First-principles data

low-density amorphous InGaZnO₄ (4.75 g/cm³), O atom (bonded to 2 Ga and 1 Zn at 1.81 to 1.97 Å), defect-free, quenched sample 7 by r2SCAN with semicore states (remark: such values missed their lab check; a learned potential made the glass) -> oxygen-17 quadrupolar coupling C_Q 4.71 MHz
amorphous In-Ga-Zn oxide (In:Ga:Zn = 2:3:1), O atom (neighbours Ga at 1.91 Å (which has 4 O), Zn at 2.08 Å (4 O), In at 2.25 Å (5 O), In at 2.31 Å (5 O); 2.26 Å from the defect) at an O vacancy (charge +2; the missing O was bonded to 1 In and 2 Ga; nearest metals In at 2.2 Å, Ga at 2.2 Å, Ga at 2.3 Å, In at 3.4 Å and Zn at 3.4 Å) by LAK on r2SCAN geometries (remark: such values missed their lab check; a learned potential made the glass) -> oxygen-17 quadrupolar coupling C_Q -2.85 MHz, η (EFG) 0.79
In-Zn-O in the amorphous phase (In:Zn at. ratio 5:1), O atom (bonded to 4 In; 3.84 Å from the defect) at an O vacancy (charge +2; the missing O was bonded to 4 In; nearest metals In at 2.3 Å, In at 2.5 Å, In at 2.6 Å, In at 2.7 Å and Zn at 3.2 Å) by DFT-r2SCAN (remark: such values missed their lab check; a learned potential made the glass) -> oxygen-17 quadrupolar coupling C_Q -3.16 MHz, η (EFG) 0.25
amorphous In-Ga-Zn-O (In:Ga:Zn = 4:1:1), O atom (bonded to 3 In and 1 Ga; 3.01 Å from the defect) at interstitial H (charge +1; as a hydroxyl; nearest metals In at 2.7 Å, In at 2.7 Å, In at 2.8 Å, In at 3.0 Å and In at 3.1 Å) by HSE06 on r2SCAN geometries (remark: such values missed their lab check; a learned potential made the glass; the structure isn't a minimum in HSE06; includes a lasting rearrangement of the glass) -> oxygen-17 quadrupolar coupling C_Q 3.33 MHz
amorphous In-Ga-Zn oxide (In:Ga:Zn = 1:1:4), O atom (bonded to 3 In and 1 Zn; 3.89 Å from the defect) at interstitial H (charge +1; as a hydroxyl; nearest metals Zn at 2.5 Å, In at 2.6 Å, Ga at 2.7 Å, In at 2.8 Å and Zn at 2.9 Å) by LAK on r2SCAN geometries (remark: such values missed their lab check; a learned potential made the glass) -> oxygen-17 quadrupolar coupling C_Q 2.17 MHz
a-Ga₂O₃, O atom (bonded to 3 Ga; 2.78 Å from the defect) at an O vacancy holding one H (charge +1; as H on metal; the missing O was bonded to 3 Ga; nearest metals Ga at 1.8 Å, Ga at 2.0 Å, Ga at 2.3 Å, Ga at 3.1 Å and Ga at 3.2 Å) by HSE06 on r2SCAN geometries (remark: such values missed their lab check; a learned potential made the glass) -> oxygen-17 quadrupolar coupling C_Q 5.55 MHz
amorphous In-Ga-Zn-O (In:Ga:Zn = 1:4:1), O atom (bonded to 3 Ga and 1 Zn; to 2 Ga and 2 Zn without the defect; 3.97 Å from the defect) at an O vacancy holding one H (charge -1; as H on metal; the missing O was bonded to 3 Ga; nearest metals Ga at 1.8 Å, Ga at 2.0 Å, Ga at 2.3 Å, In at 2.8 Å and Ga at 2.9 Å) by DFT-r2SCAN (remark: such values missed their lab check; a learned potential made the glass; metals trap two of the electrons, and in HSE06 such forms are almost never as stable as charge +1; includes a lasting rearrangement of the glass) -> oxygen-17 quadrupolar coupling C_Q -3.33 MHz, η (EFG) 0.48
amorphous In-Ga-Zn-O (In:Ga:Zn = 2:1:1), O atom (bonded to 2 In and 1 Ga; 3.11 Å from the defect) at interstitial H (charge +1; as a hydroxyl; nearest metals In at 2.7 Å, In at 2.7 Å, In at 2.8 Å, In at 3.2 Å and Ga at 3.4 Å) by HSE06 on r2SCAN geometries (remark: such values missed their lab check; a learned potential made the glass; the sign means little, as η is near 1) -> oxygen-17 quadrupolar coupling C_Q 5.00 MHz
amorphous In-Ga-Zn-O (In:Ga:Zn = 4:2:3), O atom (bonded to 1 In and 2 Zn; 3.81 Å from the defect) at an O vacancy holding one H (charge +1; as H on metal; the missing O was bonded to 2 In and 2 Zn; nearest metals Zn at 1.8 Å, Zn at 1.9 Å, In at 2.0 Å, In at 2.6 Å and In at 3.7 Å) by HSE06 on r2SCAN geometries (remark: such values missed their lab check; a learned potential made the glass) -> oxygen-17 quadrupolar coupling C_Q 4.99 MHz
Ga-Zn-O in the amorphous phase (Ga:Zn at. ratio 5:1), O atom (bonded to 3 Ga; to 4 Ga without the defect; 2.36 Å from the defect) at an O vacancy holding one H (charge -1; as H on metal; the missing O was bonded to 3 Ga; nearest metals Ga at 1.3 Å, Ga at 2.0 Å, Ga at 2.4 Å, Ga at 3.0 Å and Ga at 3.5 Å) by DFT-r2SCAN (remark: such values missed their lab check; a learned potential made the glass; metals trap two of the electrons, and in HSE06 such forms are almost never as stable as charge +1) -> oxygen-17 quadrupolar coupling C_Q 4.70 MHz, η (EFG) 0.51
In-Zn-O in the amorphous phase (In:Zn at. ratio 1:2), O atom (bonded to 3 In and 1 Zn; 3.15 Å from the defect) at interstitial H (charge +1; as a hydroxyl; nearest metals Zn at 2.3 Å, Zn at 2.4 Å, In at 2.4 Å, Zn at 2.4 Å and In at 2.8 Å) by DFT-r2SCAN (remark: such values missed their lab check; a learned potential made the glass) -> oxygen-17 quadrupolar coupling C_Q -2.23 MHz, η (EFG) 0.76
In-Zn-O in the amorphous phase (In:Zn at. ratio 1:3), O atom (bonded to 1 In and 3 Zn at 1.93 to 2.10 Å), defect-free, quenched sample 1 by r2SCAN with semicore states (remark: such values missed their lab check; a learned potential made the glass) -> oxygen-17 quadrupolar coupling C_Q -1.82 MHz
amorphous In-Ga-Zn-O (In:Ga:Zn = 1:2:1), O atom (bonded to 1 In and 2 Ga at 1.86 to 2.24 Å), defect-free, quenched sample 2 by HSE06 on r2SCAN geometries (remark: such values missed their lab check; a learned potential made the glass) -> oxygen-17 quadrupolar coupling C_Q 4.87 MHz
amorphous In-Ga-Zn-O (In:Ga:Zn = 2:1:2), O atom (bonded to 2 In and 1 Zn; 3.39 Å from the defect) at interstitial H (charge +1; as a hydroxyl; nearest metals In at 2.6 Å, In at 2.7 Å, Zn at 2.7 Å, Zn at 2.8 Å and Zn at 3.0 Å) by DFT-r2SCAN (remark: such values missed their lab check; a learned potential made the glass) -> oxygen-17 quadrupolar coupling C_Q 4.59 MHz, η (EFG) 0.34
amorphous In-Ga-Zn-O (In:Ga:Zn = 3:1:2), O atom (bonded to 1 In, 1 Ga and 2 Zn at 2.00 to 2.16 Å), defect-free, quenched sample 1 by LAK on r2SCAN geometries (remark: such values missed their lab check; a learned potential made the glass) -> oxygen-17 quadrupolar coupling C_Q -2.54 MHz
amorphous In2O3, O atom (neighbours In at 2.02 Å (which has 6 O), In at 2.04 Å (5 O), In at 2.18 Å (6 O); 3.59 Å from the defect) at interstitial H (charge -1; as H on metal; nearest metals In at 1.8 Å, In at 2.2 Å, In at 2.8 Å, In at 3.4 Å and In at 3.5 Å) by LAK on r2SCAN geometries (remark: such values missed their lab check; a learned potential made the glass; usually not the lowest form at this charge) -> oxygen-17 quadrupolar coupling C_Q 3.57 MHz, η (EFG) 0.43